First-principles data

Q: What does r2SCAN+rVV10 shifted to the HSE06 gap give for PtCs2Cl4F2 (I4/mmm, #139)?
A: The static index of refraction (electronic only) is 1.80, the ε_inf is 3.25, the real refractive index (589 nm) is 1.85, the long-wavelength birefringence is 0.166, the birefringence Δn at 589 nm is 0.201 and the Abbe value is 23.

Q: What does r2SCAN+U shifted to the HSE06 gap give for Fe9(PO4)8 (P-1)?
A: The theoretical absorption onset relative to the band gap is 0.40 eV, the direct-transition absorption onset at α = 10 × 10⁴ cm⁻¹ is 3.12 eV, the optical absorption coefficient for vertical transitions at a wavelength of 589 nm is 0.77 per μm and the theoretical maximum power conversion efficiency of a 0.5 μm thick solar cell from direct absorption is 15.1 %.

Q: What does r2SCAN+rVV10 give for C26H34Br2N2 (P-1, #2)?
A: The single-crystal elastic constant C24 is 4.4 GPa, the single-crystal elastic constant C25 is -1.7 GPa, the single-crystal elastic constant C26 is -1.1 GPa, the single-crystal elastic constant C34 is -0.6 GPa, the single-crystal elastic constant C35 is -1.1 GPa and the single-crystal elastic constant C36 is 1.0 GPa.

Q: What does r2SCAN meta-GGA give for MgIr3In2 (P4/mmm)?
A: The shear modulus μ is 87.8 GPa, the Young's modulus (Y) is 228 GPa, the ν is 0.30, the density is 14.3 g/cm3, the inverse volume compressibility is 187 GPa and the universal anisotropy factor AU is 0.37.

Q: What does r2SCAN meta-GGA give for AuBa6P (P-31c, #163)?
A: The average atomic basin volume of barium from Bader analysis is 51.9 Å^3, the average atomic basin volume of gold from Bader analysis is 68.3 Å^3 and the average atomic basin volume of phosphorus from Bader analysis is 46.2 Å^3.

Q: What does r2SCAN meta-GGA give for ordered Au2In0.5Al0.5 (C2/m, #12)?
A: The absorptive part of the interband relative permittivity at 3 eV is 11 and the absorptive part of the interband relative permittivity at 5 eV is 4.5.

Q: What does HSE06 hybrid DFT give for ZnFe2O4 (P3m1)?
A: The largest sphere-integrated Fe moment magnitude is 4.05 μ_B and the largest sphere-integrated O moment magnitude is 0.31 μ_B.
When ZnFe2O4 (Fd-3m) is measured, the ordered moment is 4 μB (for Fe, 4.2 K).

Q: What does r2SCAN+rVV10 give for OsNF3 (Cmcm, #63)?
A: The number of 5d electrons per osmium atom in filled states is 5.2, the DOS-weighted average of E − E_VBM over occupied Os 5d states is -5.15 eV, the number of 2p electrons per nitrogen atom in filled states is 3.6, the DOS-weighted average of E − E_VBM over occupied N 2p states is -5.14 eV, the number of 2p electrons per fluorine atom in filled states is 5.5 and the DOS-weighted average of E − E_VBM over occupied F 2p states is -4.48 eV.